Calculated properties

Q: What does AM05 give for cubic Al3Ti?
A: The mean atomic volume is 15.4 Å3/atom.

Task: estimate the PET-OMat-S (machine-learned potential) result for orthorhombic BaSi2 [Pnma] (+1.5% uniaxial strain along [001], other dimensions held).
Answer: E_strain 1.035 meV atom⁻¹ and uniaxial tensile stress (negative in compression) 0.742 GPa

Q: What does HSE06+D3 give for Cl4Sn [#215]?
A: The cell length a is 5.576 Å, the crystallographic density D_x is 2.495 g/cc and the nearest-neighbor distance averaged over all atoms is 2.291 Å.

Task: estimate the DFT (PBEsol) result for Cu2GaGeLa2 [#187].
Answer: frequency of the lowest Γ-point optical mode (negative values denote imaginary frequencies) 38.01 cm^-1, phonon-limited basal-plane resistivity at 300 K 77.64 uOhm cm, c-axis electron-phonon resistivity at 300 K 261.8 uOhm cm, e-ph coupling constant 1.205 and mean free path of electrons at 300 K 3.106 nm